## Ti at the fcc Al Σ19(331)[1-10] symmetric tilt grain boundary, Al substitutional site, 1.3 Å off the boundary plane, 1 solute/0.87 nm²
DFT-r2SCAN results
remark: this method missed its lab check; may depend on the cell's size
solute segregation energy, referenced to a substitutional site in bulk Al (negative values favour segregation): 0.57 eV